A Ga atom (neighbours O at 1.74, 1.76 and 1.78 Å; nearest metal Ga at 3.07 Å; 2.49 Å from the defect) at an O vacancy (charge +2; the missing O was bonded to 1 In, 1 Ga and 1 Zn; nearest metals Zn at 2.2 Å, Ga at 2.5 Å, In at 2.7 Å, Ga at 3.2 Å and In at 3.4 Å) in a-InGaZnO4 cooled at a rate of 3 × 10¹² K/s was studied in HSE06 on r2SCAN geometries (remark: such values missed their lab check; a learned potential made the glass), where its C_Q(⁷¹Ga) equals 68.4 MHz and its quadrupolar asymmetry equals 0.22.
Within transition-state theory on rev-vdW-DF2//r2SCAN+rVV10, the reaction [C2H3O2]* + Hf(NO3)4 → NO3* + [C2H3O2]Hf(NO3)3 at a full inhibitor layer of acetic acid (bound by AcOH + OH* → C2H3O2* + H2O; 3.4 per nm²) on amorphous SiO2 surface with an OH density of 4.1 nm⁻² (supercell area 1.45 nm², p_gas = 10 Pa) (remark: not checked against measurements; an unconfirmed saddle; one patch of a glass that a learned potential made; the slab has a lower form; with estimated vibrations) is found to have a log10 of the net rate per site in s⁻¹ at 150 °C, for this reaction in the absence of competing ones of -11.5, a log10 of the net rate per site in s⁻¹ at 250 °C, for this reaction in the absence of competing ones of -10.0 and a log10 of the net rate per site in s⁻¹ at 350 °C, for this reaction in the absence of competing ones of -9.0.